[r2SCAN] RuBe4 [Cmcm], (100) surface: γ_surf = 2.5 J/m^2
[r2SCAN] Fe5B2 [Cmmm], (131) facet: γ_surf = 2.7 J/m^2
[r2SCAN] InGd3O6 [R-3], (21-34) facet: γ_surf = 1.2 J/m^2
[r2SCAN] Co6Ta2B [Fm-3m], (311) facet: γ_surf = 2.9 J/m^2
[r2SCAN+rVV10] Sc3AsTe3 [P2_1/m], (001) facet: γ_surf = 0.4 J/m^2
[r2SCAN] CoFe7 [R-3m], (12-38) facet: γ_surf = 2.7 J/m^2
[r2SCAN+rVV10] ZnTeO4 [P21/c], (111) surface: γ_surf = 1.4 J/m^2
[r2SCAN] SnTl3Zr12 [Im-3m], (111) facet: γ_surf = 1.6 J/m^2
[r2SCAN+rVV10] Zr2GeTe [P63/mmc], (10-10) surface: γ_surf = 1.4 J/m^2
[r2SCAN] InSb (indium antimonide), (210) facet: γ_surf = 0.6 J/m^2
[r2SCAN+rVV10] Sb3Se4 [C2/m], (11-1) surface: γ_surf = 0.2 J/m^2
[r2SCAN+U] LiMgAsO4 [Pnma], (101) surface: γ_surf = 0.8 J/m^2